Computed values

1. zinc-blende ZnS in F-43m, +1.5% shear strain between [001] and [110]: DFT (PBEsol) theoretical smallest direct gap 2.043 eV [measured: unstrained ZnS (cubic, F-43m): band gap = 3.8 eV (single crystal)]
2. VWN2 in P4/mmm: SevenNet-l3i5 (machine-learned potential) formation energy per atom -0.4 eV atom⁻¹
3. Pt3S2Se4 in C2/m: optB88-vdW (remark: doubtful: it relaxed to a cell whose proportions differ from the given one's by over 8%) lowest zone-center optical phonon frequency (negative if imaginary) 88.46 1/cm
4. MoSiO4 in Cmmm, on the lattice of MoGeO4: DFT (PBE) D(E) averaged from about 0.4 eV below to about 0.4 eV above EF 0.299 states/eV per atom, largest local spin magnetic moment μ_spin 1.086 μB
5. ScAl3O6 in Cm: TPSS formation energy per atom -3.2 eV atom⁻¹
6. Sr2TiSnO6 in I4/m: SCAN (remark: doubtful: it includes the strain energy of another functional's geometry) formation energy per atom -3.0 eV atom⁻¹
7. Ti3Ni3Ge2Si in P-6: DFT (PBEsol) volume 13 Å³ per atom
8. PtS2 in P-3m1, +1% uniaxial strain parallel to [1-100]: PBE+D3(BJ) mean transverse strain ε_trans -0.408 %
9. HfNb3Al2C2 in P3m1: MACE-MPA-0 (machine-learned potential) formation energy per atom -0.6 eV atom⁻¹
10. Ge3SiO8 in C2, (010)-plane biaxial strain: +1.6%, cell clamped out of plane: DFT (PBE) mean nearest-neighbour (NN) spacing 1.709 angstrom, shortest Si–neighbor distance in the first coordination shell 1.635 angstrom, maximum distance from Si to its first-shell neighbors 1.638 angstrom
11. Hf2ZrCN in R3m, -1.5% biaxial strain in the (0001) plane, other dimensions held: DFT (PBEsol) D(E) averaged from about 0.2 eV below to about 0.2 eV above EF 0.680 states/eV per atom, strain energy 8.587 meV atom⁻¹, mean biaxial stress (tension positive) -6.647 GPa
12. rock-salt NbC in Fm-3m, (001)-plane biaxial strain: +1.6%, cell clamped out of plane: MEAM (force field) lowest zone-center optical phonon frequency (negative if imaginary) 512.4 1/cm